Computed values

In4(C4H10S)F12·H2O (P1) by r2SCAN -> density 3.53 g/cm³, energy above competing phases 60 meV/atom, cohesive energy 3.93 eV/atom
Pd3CdTe4 (#12) by r2SCAN+rVV10 -> formation energy -0.3 eV/atom
Bi3Ni3Ti2 (#9) by r2SCAN+rVV10 -> density 9.39 g/cm³, energy above competing phases 68 meV/atom, cohesive energy 4.27 eV/atom, states at Fermi level 0.50 per eV per atom
BiNbO3(O2) (P21/c) by r2SCAN+rVV10 -> volume 13 Å³/atom
FeTi2N (#129) by r2SCAN -> density 5.78 g/cm³, energy above competing phases 60 meV/atom, cohesive energy 5.77 eV/atom, states at Fermi level 0.44 per eV per atom
Hg4NaSbTe3 (#215) by r2SCAN+rVV10 -> density 7.55 g/cm³, energy above competing phases 43 meV/atom, cohesive energy 1.83 eV/atom, states at Fermi level 0.01 per eV per atom
Os3RuO8 (#71) by r2SCAN -> density 10.43 g/cm³, energy above competing phases -4 meV/atom, cohesive energy 5.55 eV/atom, states at Fermi level 0.37 per eV per atom
NiCrC (#62) by r2SCAN -> largest atomic moment 1.51 μB, magnetisation 0.00 T, size of the spin polarisation at Fermi level 0.00 %, lead of parallel spins over the best other order -9 meV per magnetic atom
GeSiS (#2) by r2SCAN+rVV10 -> volume 22 Å³/atom
NbMoSn2 (Cmmm) by r2SCAN -> theoretical band gap 0.0 eV
CuSi2 (#225) by r2SCAN -> formation energy 0.3 eV/atom
Bi2CaTeSe3 (#156) by r2SCAN -> volume 31 Å³/atom
Ru2VB (#63) by r2SCAN -> volume 11 Å³/atom
PtAgSe2 (#227) by r2SCAN+rVV10 -> density 9.88 g/cm³, energy above competing phases 142 meV/atom, cohesive energy 3.86 eV/atom, states at Fermi level 0.43 per eV per atom
ZrRhTe4 (#164) by r2SCAN+rVV10 -> net magnetic moment 0.0 μB/atom
MoTe (P63/m), no spin by r2SCAN+rVV10 -> formation energy -0.2 eV/atom
Cu2NiGeP4 (#1) by r2SCAN+rVV10 -> volume 15 Å³/atom
(100) AlOsY surface (#74) by r2SCAN -> surface energy 1.6 J/m2
YGa4N5 (Cmc21) by r2SCAN -> formation energy -0.8 eV/atom
GaInCuAgS4 (#82) by r2SCAN -> shear modulus 24 GPa, Young's modulus 65 GPa
ZnGa2TiO6 (Cm) by r2SCAN -> volume 11 Å³/atom
(010) TiAlSmCaO6 surface (#7) by r2SCAN (remark: 4f levels left out) -> ionization energy 6.5 eV
WLaSr3N5 (#15) by r2SCAN -> volume 18 Å³/atom
RbU2O6 (P4mm) by r2SCAN+U -> volume 17 Å³/atom